DFT results

Formula	Symmetry	Case	Theory	Total magnetization of the cell [μ_B]	Maximum spin magnetic moment on a single atom [μ_B]
AlVO4	C2/m	Sn-on-vanadium substitution, substituted fraction x = 1/6	PBEsol	1.001	0.429